Crystal	Symmetry	Case	Method	Remark	Result
wurtzite CoO(0001) with 5.7 bridging OH per nm² (a model of cobalt's native oxide) versus amorphous Si3N4 with 4.3 NH2 and 4.3 NH per nm²	-	initial uptake of MoF6 with no inhibitor, precursor at 10 Pa	transition-state theory on optB88-vdW//r²SCAN+rVV10 (no better than guessing on published processes)	r2SCAN+rVV10 missed its lab check on sticking probabilities; first steps on ideal surfaces, not a film's selectivity; one patch of a glass that a learned potential made; the slab has a lower form; this approach missed its lab check on selectivity; this method nearly closes the oxide's gap; uptake on oxidised Co may be too high	lg of the uptake rate on surface-oxidised Co relative to that on Si$_3$N$_4$, at 250 °C 0.5; lg of the uptake rate on surface-oxidised Co relative to that on Si$_3$N$_4$, at 400 °C 1.8
fluorinated α-Al2O3(0001), with 10.2 F per nm²	-	reaction Al(CH3)3* → Al vacancy + Al(CH3)3(g) at a top Al atom (originally bonded to 3 F and 3 O), in a rebuilt form of the surface, 1.37 nm² cell	r²SCAN+rVV10	not checked against measurements; a state may be metastable; the starting site has a lower form; the surface has many rebuilt forms, and lower ones may exist	energy change on desorption of the etch product 3.28 eV
Si(100)-(2×1), with one F on each dimer atom	-	etch step F2(g) → F (on a further Si and a further Si) + F (on a further Si), with the surface's Si-Si parted (the first reaction of F2 near the Si-Ge back bond of (*Ge)SiF3; once the site has reacted with 2 F2; Ge in place of two of the site's Si neighbours), 1.18 nm² cell	r²SCAN+rVV10	this method missed its lab check on barriers; another bond may react more easily; the saddle may be that of another motion	activation energy E$_a$, referenced to the adsorbed state 0.05 eV; transition state energy with respect to the separated reactants -0.13 eV; activation barrier in the reverse direction 5.70 eV; effective activation energy E$_a$,eff (largest uphill climb from any state to a later one) 0.05 eV
C3≡Si• dangling bond near the SiO$_2$/4H-SiC(11$\bar{2}$0) interface	-	0.8 Å into the 4H-SiC from interface 2, total charge +1, reaction: Si-H + H in a bond of the channel → bare Si + H2	HISS	one path at one site in one model; an end point may not be fully relaxed; the path dips below its start; the same calculation in HSE06 missed its lab check	energy of the initial state relative to the neutral dangling bond alone, H2 in the gas and a hole at the valence edge of 4H-SiC -1.20 eV
free pair of neutral vanadium and germanium atoms	-	lowest-lying state found, measured from the free-atom dissociation limit	scalar-relativistic MP2	not checked against measurements	energy relative to the separated atoms at R = 0.6 Å 667.3 eV; energy relative to the separated atoms at R = 0.7 Å 396.2 eV; energy relative to the separated atoms at R = 0.8 Å 248.8 eV; energy relative to the separated atoms at R = 0.9 Å 157.9 eV; energy relative to the separated atoms at R = 1 Å 101.1 eV; energy relative to the separated atoms at R = 1.1 Å 62.39 eV
reaction Ir(Me-amd)* → Ir(CH3NC(CH3)NCH2)* + H* on Al/Ir-terminated IrAl(110)	-	Me-amd: N,N'-dimethylacetamidinate	harmonic transition-state theory on r²SCAN+rVV10//rev-vdW-DF2	the same calculation in rev-vdW-DF2 missed its lab check on barriers	log10 k$_{fwd}$ (s⁻¹) at 200 °C 8.4; log10 k$_{fwd}$ (s⁻¹) at 300 °C 9.0; log10 k$_{fwd}$ (s⁻¹) at 400 °C 9.4; log10 of the reverse rate constant in s⁻¹ at 300 °C, per site at unit coverages 5.6
gas-phase formation of MoF$_5$I and SiH$_2$FI from MoF$_6$ and SiH$_2$I$_2$ via ligand exchange	-	-	ωB97X-D3(BJ)	-	ΔS‡(298 K, 1 bar) relative to separated reactants on the singlet surface -174.2 J/(mol K); ZPE contribution to ΔH‡ relative to the separated reactants on the singlet surface 5.0 kJ/mol
substitutional Na on the Ti site in amorphous TiN	-	average over sites	r²SCAN	not checked against measurements; a learned potential made the glass	substitution energy relative to bulk Na and bulk Ti 2.35 eV
Mo(PF)* → Mo* + PF* on the Mo(110) surface	-	-	rev-vdW-DF2	-	stretched Mo-P bond length in the TS geometry (bond breaking) 4.17 Å; abs(ν$_{imag}$) at the TS, rigid slab 105 cm-1; Bader charge on the adsorbate in the transition state (net) -0.69 e; ΔZPE‡ (forward) 0.00 eV
gas-phase dissociation WF5(NHtBu)⁺ → WF5 + NHtBu⁺ (rearranged)	-	-	ωB97M-V//ωB97X-D3(BJ)	not checked against measurements; the ion is at best metastable	reaction energy for dissociation at 0 K -1.28 eV
monoclinic hafnium oxide	P2$_1$/c	$\mathrm{W_{Hf}}$ defect, charge -2, spin 1, about C1 symmetry, nucleus: O with 3 Hf at 2.14 to 2.20 Å and 1 W at 2.36 Å, 2.36 Å from the atom with the most spin	HSE	this charge is never the stable one	local p-channel spin population (PAW-sphere projection) 0.011 electrons
shorted metal-ferroelectric-metal structure of Pca2_1 HfO$_2$(001) with Zr-terminated ZrN(111) as top and bottom electrodes	-	NaCl-type ZrN strained onto a film of 8 cation planes, sharp-interface monodomain model, polarization relative to the cubic CaF₂-type structure	RPBE on r²SCAN+rVV10 geometries	the same calculation in HSE06 missed its lab check; the electrode is strained by up to 6.9%	Φ$_n$ (P pointing away from the interface) 1.09 eV; electron injection barrier at the electrode to which the polarization points 0.62 eV; φ$_{Bp}$ at the interface where P points from the electrode into the film 3.43 eV; hole Schottky barrier height with polarization pointing toward the interface 3.91 eV
gas-phase reaction [GaMe2Br]2 → 2 GaMe2Br	-	-	CCSD(T)//PBE0-D3(BJ)	-	reaction enthalpy for dissociation at 298 K 103.5 kJ/mol
amorphous phase of In-Ga-Zn-O with 4:1:1 cation stoichiometry	-	In atom (bonded to 5 O; to 4 O without the defect; 2.75 Å from the defect) at interstitial H (charge +1; as a hydroxyl; nearest metals In at 2.7 Å, In at 2.8 Å, In at 2.9 Å, In at 3.0 Å and In at 3.1 Å)	r²SCAN	such values missed their lab check, which had only other elements; a learned potential made the glass; includes a lasting rearrangement of the glass	¹¹⁵In quadrupolar coupling constant C_Q 164 MHz; EFG asymmetry parameter η 0.46
gas-phase NH$_2$ elimination from TiCl(NH$_2$)$_3$⁻ yielding TiCl(NH$_2$)$_2$⁻	-	-	ωB97M-V//ωB97X-D3(BJ)	not checked against measurements; unsure, as CCSD(T) disagrees; a ground state's spin is unsure	reaction energy for dissociation at 0 K 3.82 eV
Y substituting for Zr paired with an O vacancy at the 180° domain wall on (010) in polar orthorhombic (Pca2₁) ZrO$_2$	-	Pbca-like wall with tetragonal mode reversed and polar layers in registry, q = +1, defect pair at (0, 0, 0) and (-0.25, -0.25, -0.25) in the nonpolar parent cell, 3-fold coordinated O site, one pair per 54 Å² of wall, wall motion with O passing through the cation plane	HSE06 on r²SCAN+rVV10 geometries	not checked against measurements; a lower path may be missing; a well on the path isn't counted; uncorrected for its images' field, which can attract the wall	overall energy barrier for the domain wall to pass the defect, easier direction 0.892 eV; E$_a$ for domain-wall motion past the defect (overall, hard direction) 1.568 eV